Q: What does HSE06 give for Pt₁₆BiSb (C2/m)?
A: The cell volume per atom is 15.8 Å³/atom.